RuIrGeSi (space group P4mm) (+0.5% biaxial strain in the (001) plane) was studied in PBEsol, where its strain along the (001) plane normal equals -0.559 %.
Within PBEsol, ordered AlAs0.8Sb0.2 (space group I-4m2) (+0.5% biaxial strain in the (001) plane) is found to have a strain along the (001) plane normal of -0.518 %.
Sn4SeTe3 (space group P4/mmm) (-4.5% biaxial strain in the (001) plane) was studied in PBEsol, where its strain along the (001) plane normal equals 0.382 %.
rutile GeO2 (space group P4_2/mnm) (-3% biaxial strain in the (001) plane) was studied in PBE, where its strain along the (001) plane normal equals 2.059 %.
TaNbRu6 (space group P4/mmm) (-1.6% biaxial strain in the (001) plane) was studied in LDA, where its strain along the (001) plane normal equals 1.807 %.
ordered Zr0.5Ti0.5Cu (space group P4mm) (-0.5% biaxial strain in the (001) plane) was studied in PBEsol, where its strain along the (001) plane normal equals 0.923 %.
CsRbClI (space group P4mm) (-1.2% biaxial strain in the (001) plane) was studied in PBEsol, where its strain along the (001) plane normal equals 0.923 %.
Within PBEsol, Pd2Co3 (space group R-3m) (-0.8% biaxial strain in the (001) plane) is found to have a strain along the (001) plane normal of 0.527 %.